First-principles data

Crystal	System	Method	Remark	Core-electron binding energy shift ΔCEBE of In 3d from the In mean in the defect-free film [eV]
amorphous InGaZnO4 (a-InGaZnO4)	In atom (with a share of the trapped electrons; neighbours O at 2.14, 2.18, 2.30 and 2.32 Å; nearest metal Ga at 2.61 Å; 1.52 Å from the defect) at an O vacancy with one H 2.6 Å away (charge -1; as H on metal; the missing O was bonded to 1 In, 1 Ga and 1 Zn; the metals nearest to the vacant site are In at 1.5 Å, Ga at 1.6 Å, Ga at 2.6 Å, Ga at 3.5 Å and Ga at 3.6 Å)	r²SCAN ΔSCF	not checked against measurements; a learned potential made the glass; the structure isn't a minimum in HSE06; metals trap two of the electrons, and in HSE06 such forms are almost never as stable as charge +1; without the cell's charged background, about 0.2 eV higher per unit of positive charge	-0.48
amorphous In-Zn oxide (In:Zn = 1:2)	In atom (neighbours O at 2.08, 2.13, 2.18, 2.19, 2.25 and 2.31 Å; nearest metal Zn at 3.04 Å), defect-free, quenched sample 6	r²SCAN ΔSCF	not checked against measurements; a learned potential made the glass	-0.29